| formula | case | functional | remark | result |
|---|---|---|---|---|
| Si-terminated bare CoSi₂(111) surface (outermost trilayer Si-Co-Si) | C atom (in C6H18N3Si; bonded to 3 H and N; one of 6 alike) of reacted SiH(NMe2)3 (split into C6H18N3Si (on Co and Si) and H (on Co)), surface concentration Γ = 0.91 nm⁻² | r2SCAN+rVV10 | other products may be lower | r(C-H) 1.09 Å; r(C-N) 1.48 Å; height z (z = 0 at the top heavy atom of the adsorbate-free surface) 2.7 Å |
| (0001) face of ruthenium with 25% of its hcp hollows filled by oxygen in a 2×2 superstructure | C atom (bonded to H, 2 C and Ru; one of 4 alike) of intact adsorbed tricarbonyl(1,3-cyclohexadiene)ruthenium, surface concentration Γ = 0.99 nm⁻² | r2SCAN+rVV10 | - | r(C-H) 1.09 Å; smallest bond length d(C–C) 1.42 Å; longest C–C bond length 1.51 Å; r(C-Ru) 2.24 Å; height z (z = 0 at the top heavy atom of the adsorbate-free surface) 3.0 Å |
| α-cristobalite SiO₂ (101) with silanol number αOH = 4.9 nm⁻² (single silanols) | C atom (in C9H24HfN3O3; bonded to H, N, C and O) of the adsorbed product of the step O-Hf(NEtMe)3* + O3 → O-Hf(NEtMe)2(NMeCHMe-OOOH)* (earlier: Hf(NEtMe)4 binds at O-H and loses NEtMe as HNEtMe), surface concentration Γ = 0.61 nm⁻² | r2SCAN+rVV10 | the product may have lower forms | r(C-H) 1.10 Å; r(C-N) 1.40 Å; length of the C–C bond 1.51 Å; r(C-O) 1.52 Å; height z (z = 0 at the top heavy atom of the adsorbate-free surface) 1.7 Å |
| bare Si(100) in the p(2×2) buckled-dimer reconstruction | C atom (in C6H7; bonded to H and 2 C; one of 4 alike) of reacted Pt(MeCp)Me3 (split into C8H13Pt (on Si) and CH3 (on Si)), surface concentration Γ = 0.85 nm⁻² | r2SCAN+rVV10 | other products may be lower | r(C-H) 1.08 Å; smallest bond length d(C–C) 1.36 Å; longest C–C bond length 1.48 Å; height z (z = 0 at the top heavy atom of the adsorbate-free surface) 2.1 Å |
| a-HfO₂ functionalized with OH at 6.7 groups/nm² | C atom (bonded to 3 H and C) of intact adsorbed EtCOOH, surface concentration Γ = 0.84 nm⁻² | r2SCAN+rVV10 | one small patch, and a learned potential made the glass | r(C-H) 1.09 Å; length of the C–C bond 1.52 Å; height z (z = 0 at the top heavy atom of the adsorbate-free surface) -0.1 Å |
| bare Mo(110) | C atom (in C3H7Si; bonded to 2 H and 2 C) of reacted Si(nPr)Cl3 (split into C3H7Si (on Mo) and 3 × Cl (on Mo)), coverage 0.89 per nm² | r2SCAN+rVV10 | other products may be lower | r(C-H) 1.10 Å; smallest bond length d(C–C) 1.52 Å; longest C–C bond length 1.53 Å; height z (z = 0 at the top heavy atom of the adsorbate-free surface) 4.2 Å |
| bare (111)-oriented iridium surface | C atom (in C9H17N2Zr; bonded to H, 2 C and Zr; one of 5 alike) of reacted ZrCp(NMe2)3 (split into C9H17N2Zr (on Ir) and C2H6N (on Ir)), surface concentration Γ = 0.98 nm⁻² | r2SCAN+rVV10 | other products may be lower | r(C-H) 1.08 Å; length of the C–C bond 1.41 Å; r(C-Zr) 2.58 Å; height z (z = 0 at the top heavy atom of the adsorbate-free surface) 4.5 Å |
| β-Si3N4(0001) with 6.0 NH2 and 6.0 NH per nm² | C atom (in C8H8O2Ru; bonded to H, 2 C and Ru; C-C 1.43 to 1.51 Å, C-Ru 2.23 Å; one of 2 alike) of the adsorbed product of the step Ru(chd)(CO)3 → Ru(chd)(CO)2* + CO (chd = 1,3-cyclohexadiene), coverage 0.67 per nm² | r2SCAN+rVV10 | the product may have lower forms | r(C-H) 1.09 Å; height z (z = 0 at the top heavy atom of the adsorbate-free surface) 2.8 Å |
| hydroxylated (0001) surface of α-Al₂O₃ with a bridging OH density of 15.3 nm⁻² | C atom (in C10H24MoN3; bonded to 3 H and C; one of 6 alike) of the adsorbed product of the step O-H* + Mo(NtBu)2(NMe2)2 → O-Mo(NtBu)2(NMe2)* + HNMe2, surface concentration Γ = 0.73 nm⁻² | r2SCAN+rVV10 | the product may have lower forms | r(C-H) 1.09 Å; length of the C–C bond 1.53 Å; height z (z = 0 at the top heavy atom of the adsorbate-free surface) 3.1 Å |
| bare Cu(111) | C atom (bonded to H, 2 C and Co; one of 5 alike) of intact adsorbed CoCp(CO)2, coverage 1.14 per nm² | r2SCAN+rVV10 | - | r(C-H) 1.08 Å; smallest bond length d(C–C) 1.42 Å; longest C–C bond length 1.43 Å; r(C-Co) 2.18 Å; height z (z = 0 at the top heavy atom of the adsorbate-free surface) 3.0 Å |
| InGaZnO₄ (amorphous, bare surface) | C atom (bonded to 3 H and N; one of 6 alike) of intact adsorbed SiH(NMe2)3, surface concentration Γ = 0.86 nm⁻² | r2SCAN+rVV10 | one small patch, and a learned potential made the glass; at best metastable, as a reacted form is lower; a bond of the surface opens | r(C-H) 1.09 Å; r(C-N) 1.47 Å; height z (z = 0 at the top heavy atom of the adsorbate-free surface) 0.3 Å |